First-principles data

rev-vdW-DF2 predicts that BeCd₂Te₃ in P3m1, no. 156 has a ΔH_f of -0.30 eV/atom.

vdW-DF-cx predicts that Cd₃HgMgSeTe₄ in Cm, no. 8 has a ΔH_f of -0.38 eV/atom.

PBEsol gives CNbSnTa in P3̄m1, no. 164 a ΔH_f of -0.49 eV/atom.

MACE-MPA-0 (machine-learned potential) predicts that Al₃Ca₃CuSi₂ in P6̄2m, no. 189 has a ΔH_f of -0.39 eV/atom.

PBEsol predicts that Ti5Ru in Cmmm has a ΔH_f of -0.25 eV/atom.

optB88-vdW gives Cu3Y3SeS5 in P31m (remark: doubtful: it includes the strain energy of another functional's geometry) a ΔH_f of -1.30 eV/atom.

PBEsol predicts that Co₂MoTa in Cmmm, no. 65 has a ΔH_f of -0.06 eV/atom.

optPBE-vdW gives CaPbSr₂Te₄ in P2/m, no. 10 a ΔH_f of -1.44 eV/atom.

SCAN gives AgAlS₂ in C2/c, no. 15 (remark: doubtful: it includes the strain energy of another functional's geometry) a ΔH_f of -0.82 eV/atom.

PET-MAD-S 1.6 (machine-learned potential) gives AgAuCuTaTe4 in P222 a ΔH_f of -0.29 eV/atom.

PBEsol predicts that Mg₄RbSb₃ in P4/mmm, no. 123 has a ΔH_f of -0.46 eV/atom.

AM05 predicts that AlLaZn in C2/m, no. 12 (remark: doubtful: it includes the strain energy of another functional's geometry) has a ΔH_f of -0.30 eV/atom.